Compound  Space group  System  Method  Remark  Net p spin on the atom (in its PAW sphere) [electrons]
zinc blende BN  -  Mg dopant on a B site next to a Mg dopant on a B site, charge -1, spin 1/2, about C2v symmetry, nucleus: N with 4 B at 1.55 to 1.57 Å, 5.15 Å from the atom with the most spin, mean of 2 alike  HSE06 hybrid DFT  -  0.009
monoclinic ZrO2  P21/c  Ru on Zr's site, charge +1, spin 3/2, about C1 symmetry, nucleus: O with 1 Ru at 1.93 Å and 2 Zr at 2.12 Å, 1.93 Å from the atom with the most spin  HSE06 hybrid DFT  -  0.063
bixbyite In2O3  Ia-3  Hf on In's site next to Mg on In's site, charge +1, spin 1/2, on the In site with 6 O at a mean 2.18 Å and the In site with 6 O at a mean 2.19 Å, about C1 symmetry, nucleus: O with 1 Mg at 2.18 Å and 2 In at 2.19 to 2.29 Å, with the most spin  HSE06 hybrid DFT  -  0.634
hafnium zirconium oxide HfZrO4  Pc, No. 7  Y dopant on a Hf site next to a H interstitial, polar orthorhombic phase, Hf and Zr in alternate (001) planes, charge -1, spin 1/2, about C1 symmetry, nucleus: O with 1 Hf at 2.10 Å, 2 Zr at 2.13 to 2.20 Å and 1 Y at 2.38 Å, 2.2 Å from the atom with the most spin  HSE06 hybrid DFT  this charge is never the stable one  0.019